[r2SCAN] B6ClK3O10 (R3m): net moment = 0.00 μB per atom
[r2SCAN+rVV10] Zr2PCl2 (P63/mmc): net moment = 0.13 μB per atom
[r2SCAN] Mg5Sn3 intermetallic (P4/nmm): net moment = 0.00 μB per atom
[HSE06] HSTl (I4/m): net moment = 0.00 μB per atom
[r2SCAN] HfTiRu2 intermetallic (Fm-3m): net moment = 0.00 μB per atom
[r2SCAN+rVV10] Ti4O5 (I4/m): net moment = 0.00 μB per atom
[r2SCAN] zirconium lead nitride (Zr5Pb3N) (P6_3/mcm): net moment = 0.00 μB per atom
[PBEsol] Zr2SnSb3 (P-4m2): net moment = 0.00 μB per atom
[r2SCAN+rVV10] NaTaO3 (Imma): net moment = 0.00 μB per atom
[PBEsol] ZrNb6 intermetallic (I4/mmm): net moment = 0.00 μB per atom
[r2SCAN+rVV10] LaPaN2Se (P2/m): net moment = 0.00 μB per atom
[r2SCAN+rVV10] CaCuZnSi2 (I-4m2): net moment = 0.00 μB per atom
[r2SCAN] lead telluride (PbTe) (R-3m): net moment = 0.00 μB per atom
[rev-vdW-DF2] Bi3Br3O4Sr (I4mm): net moment = 0.00 μB per atom
[r2SCAN] Chevrel-phase Mo6S8Y (R-3): net moment = 0.00 μB per atom
[PBEsol] lithium rhodium fluoride (Li2RhF) (R-3m): net moment = 0.00 μB per atom